Calculated properties

Within r²SCAN, CaMgGe (space group F-43m) (remark: doubtful: it includes the strain energy of another functional's geometry) is found to have an enthalpy of mixing ΔH_mix from the Fm-3m end members Mg2Ge and Ca2Ge of -41.72 meV atom⁻¹.